First-principles data

compound & space group & case & method & result \\
\hline
Sn2Ti5Cu7Na14O28 & C2/m & - & r2SCAN+U & frequency of the lowest Γ-point optical mode 93 cm^-1 \\
Be5Si2N6 & C222 & - & HSE06 hybrid DFT & computed Eg^dir 4.59 eV; volumetric mass density 3.15 g/cm³; energy relative to competing phases 65 meV atom⁻¹ \\
TiW3 & R-3m & (0001) surface & r2SCAN meta-GGA & work function φ 3.78 eV \\
Ga6Ca5O14 & Cmc21 & - & r2SCAN meta-GGA & V/N 13.6 Å³/atom \\
LiNaKAs & R3m & - & DFT (PBEsol) & E_form -0.43 eV per atom \\
GaCu2BS4 & I-4 & - & r2SCAN meta-GGA & a-axis lattice thermal conductivity at 300 K (r2SCAN, phonon BTE) 6.73 W/m-K; lattice thermal conductivity along the b axis at 300 K (BTE, r2SCAN) 6.73 W/m-K; κL,c(300 K) from DFT (r2SCAN) + phonon BTE 7.14 W/m-K; phonon mean free path at 50% cumulative lattice thermal conductivity at 300 K (BTE, r2SCAN) 122.4 nm; isotopically pure average lattice thermal conductivity at 300 K (r2SCAN, BTE) 6.95 W/m-K; Γ_4ph/Γ_total of heat-carrying phonons at 300 K (r2SCAN, BTE) 9.5 % \\
Li2Ti3Pd2AuInAl2 & Imm2 & - & B3LYP & computed Eg^dir 1.38 eV; computed Eg (with SOC) 1.39 eV; volumetric mass density 6.78 g/cm³; energy relative to competing phases 18 meV atom⁻¹ \\
NbMg2O2F3 & Pmn21 & temperature: 300 & Boltzmann equation in PET-MAD, on a structure that the potential relaxed and DFT didn't & MLIP-BTE fraction of phonon thermal conductivity arising from intermode tunneling at 300 K 2.93 %; 4-phonon scattering normalised by total scattering for heat-transporting modes at 300 K (phonon Boltzmann equation, MLFF) 5.1 %; phonon mean free path at which the normalized cumulative κL reaches 0.5 (BTE with an MLFF, T = 300 K) 24.5 nm; a-axis lattice thermal conductivity at 300 K (BTE, machine-learned potential) 23.01 W/m-K; κph,b (300 K, MLIP + BTE) 3.87 W/m-K; MLIP-based BTE lattice thermal conductivity along c at 300 K 13.51 W/m-K \\